First-principles data

At the r2SCAN on r2SCAN+rVV10 geometries level, a Si atom (in C6H16NSi; bonded to 2 H and N, and to Co and Si of the surface) of reacted SiH3(NiPr2) (split into C6H16NSi (on Co and Si) and H (on Co and Si)) on clean Si-Co-Si trilayer-terminated CoSi2(111) (θ = 0.91 nm⁻²) (remark: other products may be lower) shows a ground-state QTAIM charge of Si of 2.04 e, a Bader charge of Si with the core hole (hole charge included) of 1.21 e and a number of electrons gained by the adsorbate on core-hole formation from Bader analysis, which overestimates the charge transfer of 1.02.
According to r²SCAN, an O monovacancy neighboring interstitial H in low quartz (SiO2) (charge state +1) has a Bader charge of one Si atom 1.9 Å from the defect center of 3.21 e, an average Bader charge of 2 O atoms 2.1 Å from the defect center of -1.60 e, a Bader charge of one O atom 2.2 Å from the defect center of -1.60 e, a Bader charge of one Si atom 2.6 Å from the defect center of 3.09 e, a Bader charge of one O atom 3.1 Å from the defect center of -1.61 e and a Bader charge of one Si atom 3.1 Å from the defect center of 3.24 e.
At the r2SCAN on r2SCAN+rVV10 geometries level, a surface Si atom (bonded to H and 2 Si, and to In of the adsorbate; 0.1 Å above the adsorbate-free surface's top heavy atom) beside reacted InCl3 (inserted into a surface Si-Si bond) on (2×1)-reconstructed Si(100) surface with each dimer atom capped by one H (θ = 0.85 nm⁻²) (remark: other products may be lower) shows a ground-state QTAIM charge of Si of 0.50 e and a Bader charge of Si with the core hole (hole charge included) of -0.60 e.
According to r²SCAN, interstitial O neighboring interstitial O in 4H-SiC (4H polytype, 0 charge state, C site with 4 Si neighbors at 1.88–1.90 Å) has an average Bader charge of 2 Si atoms 3.0 Å from the defect center of 2.74 e, an average Bader charge of 2 C atoms 3.0 Å from the defect center of -2.69 e, an average Bader charge of 2 C atoms 3.1 Å from the defect center of -2.71 e, an average Bader charge of 2 C atoms 3.5 Å from the defect center of -2.75 e and a Bader charge of one C atom 3.8 Å from the defect center of -2.72 e.
According to r2SCAN on r2SCAN+rVV10 geometries, a surface Si atom (bonded to 4 Ni and Si, and to N of the adsorbate; 0.1 Å above the adsorbate-free surface's top heavy atom) beside reacted SiH(NMe2)3 (split into C6H18N3Si (on Si) and H (on Ni)) on clean NiSi(010) (Pnma setting, b the shortest axis) (θ = 0.89 nm⁻²) (remark: the thin slab distorts; the surface is metastable, as it has a lower form; other products may be lower) has a ground-state QTAIM charge of Si of 0.86 e and a Bader charge of Si with the core hole (hole charge included) of 0.07 e.
At the r²SCAN level, Mg replacing Si neighboring interstitial H in beta-Si3N4 (charge state -1) shows a Bader charge of one Si atom 3.7 Å from the defect center of 3.09 e and a Bader charge of one Si atom 3.9 Å from the defect center of 3.09 e.